Computed values

rev-vdW-DF2 gives SnGe3S2Se2 (Pm) a lattice constant a of 4.339 angstrom, a lattice constant b of 3.872 angstrom, a lattice parameter c of 11.03 angstrom, a crystal density of 5.005 g/cm³, an average nearest-neighbor distance ⟨d_NN⟩ of 2.509 angstrom and an interaxial angle β in the conventional cell of 90.44 °.

r²SCAN gives SrPbTiSnS6 (F-43m) a N(E) within ~0.2 eV of E_F of 0.227 states/eV per atom.

SCAN gives CaCo2Ge2 (I4/mmm) (remark: doubtful: it includes the strain energy of another functional's geometry) a formation enthalpy of -0.47 eV per atom.

AM05 predicts that Co5Pd (Amm2) has a N(E) within ~0.4 eV of E_F of 0.961 states/eV per atom, a spin polarization near the Fermi level of -57.78 % and a maximum spin magnetic moment on a single atom of 1.711 μB.

GGA-PBE gives Co₂Pd₂GeSi₃ (Pm) an atomic volume of 13.8 A^3/atom.

LDA gives Al₂YScO₆ (P3̄m1) (biaxial ε_∥ = -3%, (0001) plane) an electron band mass of 1.10 m_0.

GGA-PBEsol predicts that BaSrNb2O6 (P4/mmm) (remark: doubtful) has an atomic volume of 13.2 A^3/atom.

GGA-PBE gives tin(IV) oxide (Pccn) a m_h* (harmonic average over directions) of 0.515 m_0.